Computed values

crystal & symmetry & method & result \\
\hline
SrLa5Ag6 & Cmmm & r2SCAN & imaginary part of the interband dielectric function at 0.5 eV 49; imaginary part of the interband dielectric function at 0.75 eV 32; imaginary part of the interband dielectric function at 1 eV 24; imaginary part of the interband dielectric function at 1.25 eV 15; imaginary part of the interband dielectric function at 1.5 eV 11; imaginary part of the interband dielectric function at 2 eV 11 \\
Heusler MnNi₂Sb & - & r2SCAN & L* 71; CIELAB red-green coordinate a* -3; yellowness (b*) -5; CIE 1976 a,b chroma 6 \\
IrCrCe₂P₂O₂ & P4̄m2, tetragonal & r2SCAN & Ce atomic magnetic moment μ(Ce) 0.61 Bohr magnetons; Cr atomic magnetic moment μ(Cr) 2.46 Bohr magnetons; Ir atomic magnetic moment μ(Ir) -0.12 Bohr magnetons; P atomic magnetic moment μ(P) -0.10 Bohr magnetons \\
ZnBa₃ & Pnma, orthorhombic & r2SCAN & ρλ along the worst axis 64.6 ×10⁻¹⁶ Ω m²; transport spin polarisation 20 % \\